Calculated properties

Crystal	Method	Remark	Height of the Ni atom above the sheet's outer atomic plane (charge 0) [Å]	Bader charge of the Ni atom (charge 0) [e]
nickel adatom on a free-standing trigonal-prismatic (2H) MoS₂ monolayer	HSE06 hybrid DFT	such sites, shapes and spins missed their lab check	0.98	0.32